Computed values

| compound | symmetry | case | theory | remark | result | measured |
|---|---|---|---|---|---|---|
| Al3PAsSb | Cm | (010) surface, 4.1 Å film | r²SCAN | - | electron affinity 3.70 eV | - |
| RhCo | - | (001)-oriented film, ~8 Å thick ({10-11} of the parent hexagonal lattice), outermost Co replaced by Ru | r²SCAN | - | density of states within about 0.2 eV of the Fermi energy 1.324 states/eV per atom; spin polarization around the Fermi energy -3.06 %; largest atomic spin magnetic moment 2.108 μ_B | - |
| HfMg(11-20) surface | P-6m2, no. 187 | thickness t = 9.1 Å | GGA-PBE | - | WF 3.47 eV | - |
| PdAuSn8 | C222, no. 21 | - | PET-OMAD-S (machine-learned potential) | - | formation energy -0.21 eV/atom | - |
| CuPt-ordered Ga2PAs | R3m | (11-20) surface, 8.0 Å film | PBE+D3(BJ)+SOC | - | calculated smallest direct gap 1.527 eV | GaP0.5As0.5 (alloy, F-43m): smallest direct gap 2.04 eV (polycrystal, 1e+17 carriers per cm³, 300 K, electroreflectance) |
| RbGaO2 | I41/amd, no. 141 | - | SevenNet-0+D3(BJ) (machine-learned potential) | - | atomic volume 18.5 A^3/atom | - |
| HfSnS4 | C2/m, no. 12 | substitutional Al impurity at the Sn site (AlSn), 16.7% Al doping | PBE+D3(BJ) | doubtful | density of states within about 0.4 eV of the Fermi energy 0.162 states/eV per atom | - |
| ordered MgS0.5Se0.5(11-20) surface | P3m1, no. 156 | thickness t = 12.5 Å | GGA-PBE | - | ionization potential (IP) 6.32 eV | - |
| In2AlGaTe4 | P3m1, no. 156 | - | vdW-DF-C09 | - | atomic volume 32.9 A^3/atom | - |
| BiInSe3 | R3m, no. 160 | 2D slab, 1 layer thick | r²SCAN+D4 | doubtful | electron affinity 4.46 eV | - |
| CsRbSb2O6 | Fm-3m | Ba substituting for Rb, 1 in 4 | r²SCAN | - | density of states within about 0.4 eV of the Fermi energy 0.031 states/eV per atom | - |
| β-Si3N4 | - | substitutional O impurity at the N site (ON) (site 1 of 2), on 1 of 16 sublattice sites | PBE+D3(BJ) | doubtful | total spin magnetic moment of the cell 0.001 μ_B; largest atomic spin magnetic moment 0.000 μ_B | - |
| TaAl | Cmmm | (010) surface, 6.3 Å film | GGA-PBEsol | - | WF 4.15 eV | - |
| TiRu2(001) surface | I41/amd, no. 141 | thickness t = 5.9 Å | GGA-PBEsol | - | surface energy γ 2.64 J/m2 | - |
| MnBi2Se4 | P-1, no. 2 | neutral antisite Mn on the Bi sublattice (MnBi) (6-fold site), calculated in a cell of 28 atoms | r²SCAN | not the ground state | total spin magnetic moment of the cell 24 μ_B; largest atomic spin magnetic moment 4.286 μ_B | - |
| 2H-VS2 | P63/mmc | sheet, 1 layer | PBE+D3(BJ) | - | electron affinity 5.90 eV | - |